Relaxed structures from a DFT study of an adatom of Ni on free-standing monolayer MoS2 (2H) under 2% biaxial compression

They can include metastable forms and reference structures, such as a clean host or a free molecule. Learned potentials proposed many of the starting structures, and made any amorphous part.

A slab (Mo36NiS72, charge +2, net moment 2 μB), relaxed in r2SCAN+rVV10:
109
Lattice="18.6531 0 0 -9.3265 16.154 0 0 0 19" pbc="T T F"
S 6.213 1.794 7.328
S 9.325 1.795 7.315
S 12.44 1.795 7.324
S 15.544 1.792 7.346
S -1.553 4.475 7.341
S 1.555 4.469 7.346
S 4.66 4.481 7.327
S 7.772 4.486 7.312
S 10.88 4.484 7.309
S 13.988 4.484 7.321
S -3.108 7.175 7.313
S 0 7.17 7.322
S 3.11 7.175 7.319
S 6.217 7.176 7.314
S 9.323 7.178 7.309
S 12.435 7.18 7.309
S -4.667 9.874 7.313
S -1.553 9.873 7.313
S 1.558 9.871 7.316
S 4.666 9.875 7.319
S 7.774 9.873 7.323
S 10.877 9.871 7.321
S -6.227 12.571 7.341
S -3.116 12.568 7.322
S 0.002 12.568 7.316
S 3.123 12.573 7.326
S 6.233 12.572 7.348
S 9.324 12.564 7.346
S -4.678 15.265 7.347
S -1.556 15.259 7.319
S 1.561 15.257 7.319
S 4.68 15.266 7.349
S -0.001 1.787 7.38
S 3.106 1.792 7.354
S -7.779 15.258 7.381
S 7.784 15.263 7.383
Mo 0.005 0.002 8.941
Mo 3.113 0.014 8.948
Mo 6.223 0.001 8.908
Mo 9.33 0 8.895
Mo 12.43 0.004 8.908
Mo 15.542 0.023 8.947
Mo 1.569 2.687 8.948
Mo 4.669 2.694 8.919
Mo 7.773 2.695 8.896
Mo 10.878 2.694 8.894
Mo 13.983 2.699 8.913
Mo 17.075 2.692 8.94
Mo 0.001 5.385 8.914
Mo 3.113 5.387 8.908
Mo 6.221 5.382 8.895
Mo 9.328 5.384 8.888
Mo 12.429 5.387 8.89
Mo 15.537 5.388 8.902
Mo -4.663 8.077 8.889
Mo -1.557 8.076 8.893
Mo 1.555 8.075 8.896
Mo 4.665 8.077 8.894
Mo 7.772 8.073 8.893
Mo 10.879 8.07 8.89
Mo -3.111 10.767 8.893
Mo 0.003 10.77 8.892
Mo 3.111 10.772 8.898
Mo 6.218 10.76 8.907
Mo 9.327 10.759 8.913
Mo 12.435 10.762 8.902
Mo 7.79 13.447 8.945
Mo 10.87 13.44 8.94
Mo -4.661 13.461 8.914
Mo -1.555 13.463 8.896
Mo 1.558 13.462 8.898
Mo 4.67 13.465 8.919
S 3.135 1.809 10.52
S 6.235 1.797 10.485
S 9.327 1.796 10.473
S 12.421 1.802 10.483
S 15.514 1.817 10.517
S -1.57 4.514 10.493
S 1.565 4.51 10.497
S 4.674 4.499 10.485
S 7.778 4.49 10.472
S 10.877 4.489 10.47
S 13.975 4.503 10.479
S -3.113 7.186 10.473
S -0.003 7.19 10.478
S 3.112 7.188 10.477
S 6.219 7.177 10.472
S 9.326 7.174 10.47
S 12.435 7.18 10.468
S -4.659 9.864 10.473
S -1.552 9.873 10.469
S 1.554 9.871 10.472
S 4.657 9.866 10.478
S 7.769 9.854 10.483
S 10.886 9.851 10.479
S -6.201 12.537 10.493
S 6.209 12.54 10.497
S 9.33 12.526 10.515
S -3.1 12.557 10.479
S 0 12.563 10.472
S 3.105 12.562 10.482
S -4.637 15.253 10.498
S -1.544 15.255 10.478
S 1.548 15.254 10.479
S 4.639 15.261 10.498
S -0.015 1.873 10.553
S -7.71 15.203 10.554
S 7.724 15.227 10.556
Ni 0.023 0.012 11.691

A slab (Mo36NiS72), relaxed in r2SCAN+rVV10:
109
Lattice="18.6531 0 0 -9.3265 16.154 0 0 0 19" pbc="T T F"
S 3.106 1.792 7.443
S 6.214 1.795 7.428
S 9.327 1.795 7.422
S 12.44 1.795 7.428
S 15.548 1.793 7.443
S -1.553 4.482 7.434
S 1.554 4.482 7.434
S 4.662 4.483 7.428
S 7.772 4.487 7.422
S 10.882 4.487 7.422
S 13.992 4.483 7.428
S -3.108 7.178 7.422
S 0 7.176 7.424
S 3.109 7.178 7.422
S 6.219 7.179 7.422
S 9.327 7.18 7.422
S 12.435 7.179 7.422
S -4.664 9.872 7.422
S -1.554 9.871 7.42
S 1.555 9.871 7.42
S 4.664 9.872 7.422
S 7.775 9.875 7.428
S 10.879 9.875 7.428
S -6.221 12.567 7.434
S -3.111 12.566 7.424
S 0 12.564 7.42
S 3.112 12.566 7.424
S 6.222 12.567 7.433
S 9.327 12.568 7.443
S -4.668 15.258 7.434
S -1.555 15.257 7.422
S 1.556 15.257 7.422
S 4.669 15.258 7.433
S 0 1.785 7.465
S -7.78 15.261 7.465
S 7.781 15.261 7.465
Mo 0.001 0 9.027
Mo 3.119 0.005 9.025
Mo 6.222 -0.001 9.003
Mo 9.327 -0.001 8.998
Mo 12.432 -0.001 9.003
Mo 15.535 0.005 9.024
Mo 1.564 2.698 9.025
Mo 4.666 2.693 9.012
Mo 7.773 2.692 9
Mo 10.881 2.692 9
Mo 13.988 2.693 9.012
Mo 17.09 2.698 9.025
Mo -3.11 5.388 9.003
Mo 0 5.387 9.008
Mo 3.111 5.388 9.003
Mo 6.219 5.385 9
Mo 9.327 5.384 8.998
Mo 12.435 5.385 9
Mo -4.663 8.077 8.998
Mo -1.554 8.078 8.998
Mo 1.555 8.078 8.998
Mo 4.664 8.077 8.998
Mo 7.773 8.076 9
Mo 10.881 8.076 9
Mo -6.215 10.766 9.003
Mo -3.107 10.768 8.998
Mo 0 10.769 8.997
Mo 3.108 10.768 8.998
Mo 6.216 10.766 9.003
Mo 9.327 10.767 9.012
Mo -4.661 13.46 9.008
Mo -1.553 13.461 8.998
Mo 1.554 13.461 8.998
Mo 4.662 13.46 9.008
Mo 7.772 13.45 9.024
Mo 10.882 13.45 9.024
S 3.118 1.8 10.599
S 6.225 1.795 10.582
S 9.327 1.794 10.576
S 12.429 1.795 10.582
S 15.536 1.8 10.599
S -1.561 4.504 10.588
S 1.562 4.504 10.588
S 4.667 4.493 10.582
S 7.774 4.488 10.576
S 10.88 4.488 10.576
S 13.987 4.493 10.582
S -3.109 7.184 10.577
S 0 7.186 10.578
S 3.11 7.185 10.577
S 6.218 7.18 10.576
S 9.327 7.178 10.576
S 12.436 7.179 10.576
S -4.659 9.868 10.577
S -1.553 9.872 10.575
S 1.554 9.872 10.575
S 4.66 9.868 10.577
S 7.769 9.866 10.581
S 10.885 9.865 10.582
S -6.206 12.549 10.588
S 6.207 12.549 10.588
S -3.103 12.561 10.578
S 0.001 12.562 10.575
S 3.104 12.561 10.578
S 9.327 12.554 10.599
S -4.644 15.253 10.588
S -1.549 15.254 10.577
S 1.55 15.254 10.577
S 4.645 15.253 10.588
S 0.001 1.871 10.658
S -7.706 15.218 10.658
S 7.707 15.218 10.658
Ni 0.001 -0.001 11.58

A slab (Mo36NiS72, charge +1, net moment 1 μB), relaxed in r2SCAN+rVV10:
109
Lattice="18.6531 0 0 -9.3265 16.154 0 0 0 19" pbc="T T F"
S 6.215 1.798 7.346
S 9.327 1.798 7.336
S 12.439 1.798 7.346
S 7.773 4.491 7.339
S 10.881 4.491 7.339
S -3.109 7.174 7.348
S 3.109 7.174 7.348
S 6.22 7.182 7.344
S 9.327 7.185 7.343
S 12.433 7.182 7.344
S -4.667 9.872 7.347
S -1.556 9.866 7.343
S 1.556 9.866 7.343
S 4.668 9.872 7.347
S -3.116 12.565 7.347
S 0 12.561 7.338
S 3.116 12.565 7.347
S -1.555 15.257 7.338
S 1.556 15.257 7.338
S 0 1.779 7.412
S 3.106 1.797 7.37
S 15.547 1.797 7.37
S -1.554 4.469 7.373
S 1.554 4.469 7.373
S 4.663 4.486 7.351
S 13.991 4.486 7.352
S 0 7.164 7.355
S 7.778 9.879 7.357
S 10.876 9.879 7.357
S -6.229 12.57 7.368
S 6.23 12.57 7.369
S 9.327 12.574 7.383
S -7.78 15.262 7.405
S -4.669 15.26 7.36
S 4.669 15.26 7.36
S 7.781 15.262 7.405
Mo 6.226 0.003 8.923
Mo 9.327 0.002 8.913
Mo 12.428 0.003 8.924
Mo 4.672 2.696 8.937
Mo 7.776 2.696 8.916
Mo 10.878 2.696 8.916
Mo 13.982 2.696 8.937
Mo 0 5.377 8.945
Mo 3.115 5.386 8.933
Mo 6.222 5.387 8.922
Mo 9.327 5.387 8.917
Mo 12.432 5.387 8.922
Mo 15.539 5.386 8.933
Mo -4.664 8.076 8.923
Mo -1.555 8.073 8.925
Mo 1.555 8.073 8.925
Mo 4.665 8.076 8.923
Mo 7.774 8.077 8.925
Mo 10.88 8.077 8.925
Mo -6.216 10.765 8.934
Mo -3.108 10.767 8.922
Mo 0 10.767 8.917
Mo 3.109 10.767 8.922
Mo 6.217 10.765 8.934
Mo 9.327 10.769 8.947
Mo -4.661 13.462 8.935
Mo -1.553 13.461 8.916
Mo 1.554 13.461 8.916
Mo 4.662 13.462 8.936
Mo 3.127 0.015 8.956
Mo 15.527 0.015 8.956
Mo 1.576 2.684 8.968
Mo 17.078 2.684 8.968
Mo 7.772 13.453 8.97
Mo 10.882 13.453 8.97
Mo 9.327 16.149 8.973
S 3.141 1.804 10.536
S 6.236 1.797 10.502
S 9.327 1.795 10.492
S 12.418 1.797 10.503
S 15.512 1.804 10.536
S -1.569 4.504 10.522
S 1.57 4.504 10.522
S 4.677 4.496 10.508
S 7.777 4.489 10.496
S 10.876 4.489 10.496
S 13.977 4.496 10.508
S -3.112 7.185 10.504
S 0 7.184 10.507
S 3.113 7.185 10.504
S 6.22 7.179 10.5
S 9.327 7.176 10.5
S 12.434 7.179 10.5
S -4.656 9.866 10.503
S -1.552 9.872 10.498
S 1.553 9.872 10.498
S 4.657 9.866 10.503
S 7.767 9.861 10.513
S 10.886 9.861 10.513
S -6.197 12.545 10.521
S 6.198 12.545 10.521
S 9.327 12.549 10.541
S -3.099 12.561 10.501
S 0 12.563 10.493
S 3.099 12.561 10.501
S -4.631 15.256 10.514
S -1.545 15.255 10.494
S 1.545 15.255 10.494
S 4.632 15.256 10.514
S 0 1.859 10.593
S -7.685 15.232 10.576
S 7.686 15.232 10.576
Ni 9.327 16.116 11.664

A slab (Mo36NiS72, charge +1, net moment 1 μB), relaxed in HSE06:
109
Lattice="18.5239 0 0 -9.262 16.0422 0 0 0 19" pbc="T T F"
S 0 1.769 7.341
S 3.084 1.784 7.302
S 6.171 1.786 7.278
S 9.262 1.785 7.268
S 12.353 1.785 7.278
S 15.44 1.784 7.302
S -1.544 4.442 7.3
S 1.544 4.443 7.3
S 4.63 4.454 7.281
S 7.718 4.459 7.27
S 10.806 4.459 7.27
S 13.894 4.454 7.281
S -3.088 7.125 7.277
S 0 7.118 7.282
S 3.088 7.126 7.277
S 6.177 7.131 7.273
S 9.262 7.133 7.273
S 12.347 7.131 7.274
S -4.635 9.804 7.276
S -1.545 9.8 7.272
S 1.545 9.8 7.272
S 4.635 9.804 7.276
S 7.723 9.809 7.285
S 10.801 9.809 7.285
S -6.185 12.482 7.296
S -3.094 12.479 7.276
S 0 12.476 7.269
S 3.094 12.479 7.276
S 6.185 12.482 7.296
S 9.262 12.484 7.309
S -7.727 15.156 7.336
S -4.637 15.155 7.29
S -1.545 15.152 7.269
S 1.545 15.152 7.269
S 4.637 15.155 7.29
S 7.727 15.156 7.336
Mo 6.182 0.002 8.847
Mo 9.262 0.001 8.837
Mo 12.342 0.002 8.847
Mo 7.721 2.676 8.84
Mo 10.803 2.676 8.84
Mo 6.178 5.349 8.843
Mo 9.262 5.349 8.839
Mo 12.346 5.349 8.843
Mo -4.632 8.02 8.843
Mo -1.544 8.019 8.845
Mo 1.544 8.019 8.845
Mo 4.632 8.02 8.843
Mo 7.719 8.02 8.846
Mo 10.805 8.02 8.846
Mo -3.087 10.693 8.842
Mo 0 10.693 8.838
Mo 3.087 10.693 8.842
Mo -1.543 13.369 8.839
Mo 1.543 13.369 8.839
Mo 3.104 0.011 8.878
Mo 15.42 0.011 8.878
Mo 1.561 2.673 8.887
Mo 4.638 2.677 8.859
Mo 13.886 2.677 8.859
Mo 16.963 2.673 8.887
Mo 0 5.343 8.863
Mo 3.092 5.35 8.854
Mo 15.432 5.35 8.854
Mo -6.173 10.69 8.854
Mo 6.173 10.69 8.854
Mo 9.262 10.692 8.866
Mo -4.629 13.369 8.857
Mo 4.63 13.369 8.857
Mo 7.718 13.357 8.888
Mo 10.807 13.357 8.888
Mo 9.262 16.039 8.905
S 3.115 1.792 10.446
S 6.191 1.785 10.417
S 9.262 1.783 10.407
S 12.333 1.785 10.417
S 15.409 1.792 10.446
S -1.557 4.477 10.435
S 1.557 4.477 10.435
S 4.642 4.466 10.421
S 7.723 4.458 10.41
S 10.802 4.457 10.41
S 13.882 4.466 10.421
S -3.09 7.137 10.416
S 0 7.137 10.419
S 3.09 7.137 10.416
S 6.176 7.129 10.413
S 9.262 7.126 10.413
S 12.348 7.129 10.413
S -4.624 9.798 10.415
S -1.542 9.804 10.41
S 1.542 9.804 10.41
S 4.625 9.798 10.415
S 7.713 9.792 10.424
S 10.811 9.792 10.424
S -6.155 12.457 10.433
S -3.078 12.473 10.414
S 0 12.476 10.407
S 3.078 12.473 10.414
S 6.155 12.457 10.433
S -4.601 15.149 10.428
S -1.535 15.15 10.409
S 1.535 15.15 10.409
S 4.601 15.149 10.428
S 0 1.84 10.482
S 9.262 12.459 10.45
S -7.646 15.125 10.474
S 7.646 15.125 10.474
Ni 9.262 16.004 11.732

A slab (Mo36NiS72), relaxed in HSE06:
109
Lattice="18.5239 0 0 -9.262 16.0422 0 0 0 19" pbc="T T F"
S 3.083 1.779 7.437
S 6.17 1.783 7.418
S 9.263 1.783 7.411
S 12.355 1.783 7.418
S 15.442 1.779 7.437
S -1.542 4.449 7.426
S 1.542 4.448 7.427
S 4.629 4.451 7.418
S 7.718 4.455 7.411
S 10.807 4.456 7.411
S 13.895 4.451 7.418
S -3.087 7.128 7.411
S 0 7.125 7.414
S 3.087 7.127 7.411
S 6.175 7.129 7.411
S 9.262 7.131 7.411
S 12.349 7.13 7.411
S -4.633 9.805 7.411
S -1.544 9.803 7.409
S 1.544 9.803 7.409
S 4.632 9.804 7.411
S 7.721 9.807 7.418
S 10.802 9.808 7.418
S -6.18 12.482 7.426
S -3.091 12.48 7.414
S 0 12.478 7.409
S 3.092 12.48 7.414
S 6.18 12.482 7.426
S 9.262 12.483 7.437
S -4.638 15.153 7.426
S -1.545 15.152 7.411
S 1.546 15.152 7.411
S 4.639 15.153 7.426
S 0.001 1.767 7.465
S -7.731 15.158 7.465
S 7.732 15.158 7.465
Mo 0 0 9.032
Mo 3.097 0.005 9.011
Mo 6.179 0 8.986
Mo 9.263 0 8.979
Mo 12.346 -0.001 8.986
Mo 15.428 0.005 9.011
Mo 1.554 2.679 9.011
Mo 4.634 2.675 8.996
Mo 7.72 2.674 8.981
Mo 10.806 2.674 8.981
Mo 13.892 2.675 8.995
Mo 16.972 2.679 9.011
Mo 0 5.349 8.992
Mo 6.176 5.348 8.981
Mo 9.262 5.347 8.979
Mo 12.349 5.348 8.981
Mo -3.089 5.351 8.986
Mo 3.089 5.351 8.986
Mo -4.631 8.021 8.979
Mo -1.544 8.022 8.979
Mo 1.544 8.022 8.979
Mo 4.631 8.021 8.979
Mo 7.718 8.02 8.981
Mo 10.806 8.02 8.981
Mo -6.172 10.691 8.986
Mo -3.086 10.694 8.979
Mo 0 10.695 8.976
Mo 3.086 10.694 8.979
Mo 6.172 10.691 8.986
Mo 9.262 10.692 8.995
Mo -4.629 13.367 8.992
Mo -1.542 13.368 8.979
Mo 1.543 13.368 8.979
Mo 4.629 13.367 8.992
Mo 7.718 13.357 9.011
Mo 10.806 13.357 9.011
S 9.263 1.782 10.548
S 7.72 4.457 10.549
S 10.804 4.457 10.548
S -3.088 7.136 10.55
S 3.088 7.136 10.55
S 6.174 7.13 10.548
S 9.262 7.128 10.548
S 12.35 7.13 10.548
S -4.626 9.8 10.55
S -1.542 9.804 10.546
S 1.542 9.804 10.546
S 4.626 9.799 10.55
S 0 12.475 10.547
S -1.537 15.149 10.55
S 1.539 15.149 10.55
S 3.099 1.788 10.576
S 6.184 1.783 10.555
S 12.342 1.783 10.555
S 15.427 1.789 10.576
S 0 1.861 10.633
S -1.551 4.475 10.564
S 1.551 4.475 10.564
S 4.636 4.463 10.556
S 13.889 4.463 10.555
S 0 7.137 10.551
S 7.714 9.796 10.556
S 10.809 9.796 10.555
S -6.162 12.461 10.564
S -3.08 12.473 10.551
S 3.081 12.473 10.551
S 6.162 12.461 10.564
S 9.262 12.464 10.576
S -7.649 15.111 10.632
S -4.61 15.148 10.564
S 4.612 15.148 10.564
S 7.651 15.111 10.633
Ni 0 0 11.591

A slab (Mo36NiS72, charge +2), relaxed in HSE06:
109
Lattice="18.5239 0 0 -9.262 16.0422 0 0 0 19" pbc="T T F"
S 3.097 1.785 7.344
S 6.181 1.782 7.338
S 9.268 1.781 7.333
S 12.359 1.783 7.349
S 4.635 4.458 7.335
S 7.728 4.459 7.326
S 10.815 4.454 7.335
S 3.083 7.129 7.333
S 6.178 7.131 7.327
S 9.268 7.131 7.332
S 12.354 7.129 7.345
S -1.552 9.801 7.35
S 1.537 9.799 7.339
S 4.628 9.805 7.33
S 7.724 9.806 7.341
S -0.01 12.476 7.342
S 3.089 12.48 7.339
S -1.547 15.15 7.341
S 1.546 15.149 7.338
S -0.008 1.773 7.395
S 15.442 1.781 7.379
S -1.544 4.436 7.378
S 1.54 4.442 7.364
S 13.897 4.451 7.356
S -3.089 7.12 7.355
S -0.009 7.118 7.351
S -4.639 9.805 7.355
S 10.808 9.804 7.352
S -6.194 12.488 7.383
S -3.102 12.478 7.356
S 6.178 12.479 7.352
S 9.267 12.476 7.365
S -7.726 15.149 7.397
S -4.649 15.156 7.374
S 4.636 15.154 7.357
S 7.728 15.159 7.386
Mo 0.01 -0.001 8.937
Mo 6.182 0.007 8.918
Mo 9.264 -0.001 8.906
Mo 15.425 0.001 8.949
Mo 1.58 2.654 8.942
Mo 4.642 2.679 8.913
Mo 7.725 2.68 8.901
Mo 10.806 2.673 8.908
Mo 13.89 2.676 8.934
Mo 0.001 5.346 8.934
Mo 6.184 5.348 8.897
Mo 9.268 5.348 8.901
Mo 12.348 5.347 8.916
Mo 15.433 5.344 8.934
Mo 3.097 5.353 8.911
Mo -4.631 8.019 8.921
Mo -1.547 8.018 8.921
Mo 1.542 8.015 8.91
Mo 4.632 8.021 8.898
Mo 7.721 8.018 8.902
Mo 10.805 8.015 8.913
Mo -3.094 10.694 8.924
Mo -0.002 10.693 8.912
Mo 3.085 10.693 8.905
Mo 6.169 10.685 8.91
Mo 9.264 10.687 8.926
Mo 12.344 10.69 8.933
Mo 7.722 13.35 8.938
Mo -4.632 13.369 8.94
Mo -1.55 13.371 8.916
Mo 1.54 13.367 8.908
Mo 4.628 13.366 8.919
Mo 3.08 16.04 8.918
Mo 3.081 0.045 8.951
Mo 16.971 2.66 8.97
Mo 10.773 13.364 8.969
S 3.129 1.813 10.519
S 6.196 1.793 10.48
S 9.262 1.784 10.474
S 12.334 1.781 10.49
S 15.408 1.782 10.522
S -1.55 4.474 10.511
S 1.568 4.469 10.492
S 4.649 4.471 10.475
S 7.725 4.461 10.47
S 10.801 4.454 10.479
S 13.879 4.462 10.499
S -3.091 7.133 10.496
S 0.003 7.137 10.492
S 3.095 7.136 10.477
S 6.176 7.128 10.468
S 9.257 7.124 10.476
S 12.346 7.127 10.487
S -4.632 9.796 10.496
S -1.542 9.804 10.487
S 1.545 9.8 10.477
S 4.623 9.795 10.475
S 7.708 9.788 10.481
S 10.802 9.784 10.495
S 9.242 12.443 10.52
S -6.171 12.461 10.509
S -3.081 12.475 10.498
S -0.002 12.477 10.481
S 3.079 12.47 10.479
S 6.159 12.452 10.49
S 1.535 15.146 10.482
S 4.603 15.141 10.497
S 7.663 15.104 10.525
S -4.611 15.166 10.497
S -1.535 15.155 10.484
S 0.037 1.85 10.561
S -7.648 15.138 10.579
Ni 0.042 0.01 11.674

A slab (Mo36NiS72, charge -1, net moment 1 μB), relaxed in r2SCAN+rVV10:
109
Lattice="18.6531 0 0 -9.3265 16.154 0 0 0 19" pbc="T T F"
S 0 1.778 7.442
S 3.101 1.79 7.426
S 6.211 1.796 7.411
S 9.326 1.795 7.401
S 12.442 1.796 7.411
S 15.552 1.789 7.426
S -1.551 4.477 7.42
S 1.551 4.477 7.42
S 4.662 4.48 7.411
S 7.772 4.487 7.4
S 10.881 4.487 7.4
S 13.991 4.48 7.411
S -3.108 7.177 7.405
S 0 7.175 7.405
S 3.108 7.178 7.405
S 6.219 7.178 7.401
S 9.327 7.179 7.401
S 12.435 7.178 7.401
S -4.664 9.873 7.405
S -1.553 9.872 7.4
S 1.553 9.872 7.4
S 4.664 9.873 7.405
S 7.777 9.876 7.411
S 10.876 9.876 7.411
S -6.224 12.571 7.42
S -3.112 12.566 7.405
S 0 12.562 7.4
S 3.112 12.566 7.405
S 6.225 12.571 7.42
S 9.327 12.573 7.426
S -7.786 15.264 7.442
S -4.673 15.258 7.42
S -1.556 15.256 7.405
S 1.556 15.256 7.405
S 4.673 15.258 7.42
S 7.787 15.264 7.442
Mo 0 -0.001 9.015
Mo 3.107 0.004 9.01
Mo 6.221 0 8.986
Mo 9.327 0 8.98
Mo 12.432 0 8.986
Mo 15.546 0.003 9.01
Mo 1.557 2.688 9.01
Mo 4.664 2.692 8.994
Mo 7.774 2.694 8.981
Mo 10.879 2.694 8.981
Mo 13.989 2.692 8.994
Mo 17.096 2.688 9.01
Mo -3.111 5.386 8.986
Mo 0 5.386 8.992
Mo 3.111 5.387 8.986
Mo 6.221 5.384 8.981
Mo 9.327 5.384 8.979
Mo 12.432 5.384 8.981
Mo -4.664 8.076 8.98
Mo -1.553 8.08 8.981
Mo 1.553 8.079 8.981
Mo 4.664 8.076 8.98
Mo 7.773 8.073 8.981
Mo 10.88 8.073 8.981
Mo -6.217 10.765 8.986
Mo -3.105 10.768 8.981
Mo 0 10.769 8.979
Mo 3.105 10.769 8.981
Mo 6.217 10.765 8.986
Mo 9.327 10.768 8.994
Mo -4.661 13.46 8.993
Mo -1.553 13.458 8.981
Mo 1.552 13.458 8.981
Mo 4.662 13.46 8.992
Mo 7.776 13.461 9.01
Mo 10.877 13.46 9.01
S 3.116 1.799 10.591
S 6.224 1.797 10.563
S 9.327 1.795 10.56
S 12.429 1.797 10.563
S 15.537 1.798 10.591
S -1.559 4.501 10.571
S 1.559 4.501 10.571
S 4.668 4.49 10.563
S 7.776 4.489 10.56
S 10.878 4.488 10.559
S 13.985 4.49 10.563
S -3.109 7.184 10.558
S 0 7.185 10.563
S 3.109 7.184 10.558
S 6.219 7.178 10.56
S 9.327 7.175 10.559
S 12.435 7.178 10.56
S -4.659 9.868 10.558
S -1.551 9.873 10.56
S 1.551 9.873 10.56
S 4.659 9.868 10.558
S 7.771 9.865 10.563
S 10.882 9.865 10.563
S -6.207 12.552 10.571
S -3.103 12.56 10.564
S 0 12.56 10.56
S 3.103 12.56 10.563
S 6.207 12.552 10.571
S 9.326 12.555 10.591
S -4.648 15.253 10.571
S -1.549 15.253 10.558
S 1.55 15.253 10.558
S 4.648 15.252 10.571
S 0 1.859 10.661
S -7.716 15.223 10.662
S 7.716 15.224 10.662
Ni 0 -0.001 11.6

A slab (Mo36NiS72, charge -1, net moment 1 μB), relaxed in r2SCAN+rVV10:
109
Lattice="18.6531 0 0 -9.3265 16.154 0 0 0 19" pbc="T T F"
S 6.213 1.787 7.509
S 9.332 1.786 7.508
S 4.654 4.481 7.507
S 7.773 4.486 7.486
S 10.892 4.481 7.506
S -3.099 7.157 7.539
S -0.009 7.158 7.54
S 3.1 7.179 7.509
S 6.218 7.18 7.487
S 9.327 7.179 7.487
S 12.445 7.179 7.508
S -4.661 9.873 7.519
S -1.554 9.87 7.52
S 1.553 9.873 7.519
S 4.66 9.88 7.51
S 7.773 9.883 7.507
S 10.885 9.88 7.508
S -6.231 12.583 7.54
S -3.11 12.565 7.52
S 0.002 12.565 7.52
S 3.124 12.583 7.54
S -4.686 15.259 7.54
S -1.554 15.254 7.519
S 1.579 15.259 7.539
S 3.093 1.789 7.553
S 12.454 1.789 7.552
S -1.553 4.436 7.611
S 1.542 4.475 7.553
S 14.004 4.474 7.552
S 6.222 12.582 7.554
S 9.323 12.582 7.554
S -7.815 15.281 7.612
S 4.708 15.281 7.613
S -0.029 1.777 7.662
S 15.576 1.777 7.662
S 7.773 15.292 7.662
Mo 3.112 0.005 9.145
Mo 12.433 0.005 9.145
Mo 1.574 2.703 9.149
Mo 4.676 2.694 9.096
Mo 7.773 2.697 9.075
Mo 10.87 2.694 9.095
Mo 13.972 2.702 9.148
Mo 0.007 5.384 9.145
Mo 3.118 5.394 9.096
Mo 6.222 5.386 9.068
Mo 9.324 5.386 9.067
Mo 12.428 5.394 9.095
Mo 15.539 5.384 9.144
Mo -4.661 8.078 9.096
Mo -1.554 8.083 9.111
Mo 1.553 8.078 9.097
Mo 4.668 8.074 9.076
Mo 7.773 8.073 9.068
Mo 10.877 8.074 9.075
Mo -6.216 10.77 9.096
Mo -3.106 10.77 9.097
Mo -0.001 10.77 9.097
Mo 3.107 10.77 9.097
Mo 6.215 10.758 9.096
Mo 9.331 10.758 9.096
Mo -4.657 13.458 9.111
Mo -1.554 13.459 9.097
Mo 1.549 13.458 9.111
Mo 4.667 13.456 9.146
Mo 10.879 13.457 9.146
Mo -3.108 16.152 9.096
Mo 0 16.151 9.096
Mo 7.772 13.441 9.151
Mo 0.002 -0.001 9.256
Mo 15.544 -0.001 9.256
Mo -1.553 2.693 9.255
S 7.773 4.497 10.649
S 6.227 7.174 10.65
S 9.319 7.174 10.649
S 3.158 1.809 10.709
S 6.233 1.799 10.666
S 9.313 1.799 10.665
S 12.387 1.809 10.709
S 1.592 4.522 10.709
S 4.683 4.497 10.66
S 10.863 4.497 10.659
S 13.954 4.522 10.708
S -3.115 7.199 10.693
S 0.007 7.199 10.693
S 3.121 7.189 10.666
S 12.424 7.189 10.665
S -4.663 9.871 10.671
S -1.554 9.883 10.683
S 1.555 9.871 10.672
S 4.661 9.857 10.666
S 7.773 9.85 10.661
S 10.885 9.856 10.666
S -6.203 12.548 10.694
S 3.095 12.548 10.694
S 6.206 12.514 10.71
S 9.34 12.515 10.709
S -3.098 12.558 10.683
S -0.009 12.558 10.683
S -4.642 15.252 10.694
S -1.554 15.257 10.672
S 1.534 15.252 10.693
S -1.554 4.535 10.759
S -7.73 15.232 10.759
S 4.622 15.233 10.759
S 0.13 1.869 10.885
S 15.416 1.869 10.884
S 7.773 15.108 10.886
Ni 17.1 0.897 11.514
